DFT results

Q: What does r²SCAN give for Cs$_{2}$K$_{3}$PuO$_{6}$ (C2/m, No. 12)?
A: The V/N is 20.9 A^3/atom.

Q: What does r²SCAN give for W$_{3}$MnIr$_{4}$ (I4/mmm, No. 139)?
A: The V/N is 14.6 A^3/atom.

Q: What does r²SCAN+rVV10 give for PaUSb4 (P4mm)?
A: The V/N is 27.3 A^3/atom.

Q: What does r²SCAN give for TiPt$_{5}$Sb (P4/mmm, No. 123)?
A: The V/N is 17.0 A^3/atom.

Task: estimate the r²SCAN result for Y$_{12}$Co$_{5}$Bi (Immm, No. 71).
Answer: V/N 25.1 A^3/atom

Q: What does r²SCAN+U give for AgCu$_{2}$SiF$_{8}$ (P$\bar{1}$, No. 2)?
A: The V/N is 12.4 A^3/atom.

Task: estimate the r²SCAN result for Tl2CuGeCl6 (Fm-3m).
Answer: V/N 24.3 A^3/atom

Q: What does r²SCAN give for CrIr$_{2}$Pt (P4/mmm, No. 123)?
A: The V/N is 14.1 A^3/atom.

Q: What does r²SCAN give for HfRh4Zn3 (R-3m)?
A: The V/N is 14.2 A^3/atom.

Task: estimate the r²SCAN result for RhPtZnAl (F-43m).
Answer: V/N 13.7 A^3/atom

Task: estimate the r²SCAN+rVV10 result for Y$_{5}$Zn$_{2}$Te$_{2}$ (Cmcm, No. 63).
Answer: V/N 25.8 A^3/atom

Q: What does r²SCAN give for HfZrCTe (P6$_{3}$mc, No. 186)?
A: The V/N is 17.9 A^3/atom.

Task: estimate the r²SCAN+rVV10 result for PbMgCdBr6 (P-31c).
Answer: V/N 30.2 A^3/atom

Task: estimate the r²SCAN result for CaGa$_{6}$ (P4/mmm, No. 123).
Answer: V/N 19.9 A^3/atom

Q: What does r²SCAN give for SrAl$_{2}$TeO$_{6}$ (C2/c, No. 15)?
A: The V/N is 13.9 A^3/atom.

Task: estimate the r²SCAN result for Mg$_{14}$ZnBi (P$\bar{6}$m2, No. 187).
Answer: V/N 22.3 A^3/atom

Task: estimate the r²SCAN result for Y$_{6}$AgZn$_{3}$ (P2$_{1}$/m, No. 11).
Answer: V/N 25.2 A^3/atom

Q: What does r²SCAN give for Sc$_{2}$Rh$_{3}$In$_{2}$ (R$\bar{3}$m, No. 166)?
A: The V/N is 18.2 A^3/atom.

Task: estimate the r²SCAN result for La2Pt3AgGa4 (P-4m2).
Answer: V/N 19.9 A^3/atom

Task: estimate the r²SCAN result for LiEu2RhN2 (Pmmm).
Answer: V/N 17.0 A^3/atom

Task: estimate the r²SCAN result for Ba$_{2}$Mg$_{17}$ (R$\bar{3}$m, No. 166).
Answer: V/N 26.6 A^3/atom

Task: estimate the r²SCAN+rVV10 result for Cs$_{6}$H$_{3}$IBr$_{2}$ (C2/m, No. 12).
Answer: V/N 40.3 A^3/atom

Q: What does r²SCAN give for EuZnIO6 (P312)?
A: The V/N is 12.9 A^3/atom.

Task: estimate the r²SCAN result for RhPd8Cu2 (C2/m).
Answer: V/N 14.3 A^3/atom

Q: What does r²SCAN give for TiPd2Au4 (C2/m)?
A: The V/N is 16.4 A^3/atom.

Q: What does r²SCAN give for ZrRh$_{4}$Pt$_{7}$ (P$\bar{1}$, No. 2)?
A: The V/N is 15.2 A^3/atom.

Q: What does r²SCAN give for LiNpSb$_{2}$O$_{8}$ (Cmmm, No. 65)?
A: The V/N is 12.6 A^3/atom.

Q: What does r²SCAN+U give for ThPu$_{2}$O$_{6}$ (P$\bar{3}$m1, No. 164)?
A: The V/N is 13.7 A^3/atom.

Q: What does r²SCAN give for Sr$_{6}$NiAu$_{2}$ (R$\bar{3}$, No. 148)?
A: The V/N is 40.2 A^3/atom.

Task: estimate the r²SCAN result for Mg$_{5}$Pd$_{6}$Pt (Immm, No. 71).
Answer: V/N 15.5 A^3/atom

Task: estimate the r²SCAN result for MgRhF$_{5}$ (C2/c, No. 15).
Answer: V/N 12.8 A^3/atom

Q: What does r²SCAN+U give for Ag$_{3}$Mn(PO$_{4}$)$_{2}$ (P$\bar{1}$, No. 2)?
A: The V/N is 12.2 A^3/atom.